formula	space group	method	distance to the next valence band [eV]
K3TlLa2O6	C2/m	r²SCAN	0.00